{"compound": "H-passivated Si(100)-2×1 with each dimer atom bonded to one H", "system": "reaction MoO2(acac)2 → MoC10H14O5* + O* (MoO2(acac)2 = bis(acetylacetonato)dioxomolybdenum), in-plane cell area 2.36 nm², pressure of the gas 10 Pa", "method": "transition-state theory on HSE06-D3(BJ)//r2SCAN+rVV10", "remark": "r2SCAN+rVV10 missed its lab check on sticking probabilities; other bonds change too", "log10(k_−1/s⁻¹) for the reverse step at 250 °C": -4.5}
{"compound": "bare Co(0001)", "system": "reaction [C4H9S]* + CoCp(CO)2 → [C4H9S]Co(C5H5)(CO)* + CO (CoCp(CO)2 = dicarbonyl(cyclopentadienyl)cobalt) at a full inhibitor layer of butanethiol (bound by BuSH → C4H9S* + ½ H2; 6.1 per nm²), 1.47 nm² cell, gas at 10 Pa", "method": "transition-state theory on optB88-vdW//r2SCAN+rVV10", "remark": "not checked against measurements; from a constrained structure, not a true saddle; the final products' energy is unknown; with estimated vibrations", "base-10 logarithm of the per-site net rate in s⁻¹ at 150 °C, assuming no competing reactions": -53.5, "base-10 logarithm of the per-site net rate in s⁻¹ at 250 °C, assuming no competing reactions": -43.6, "base-10 logarithm of the per-site net rate in s⁻¹ at 350 °C, assuming no competing reactions": -36.8}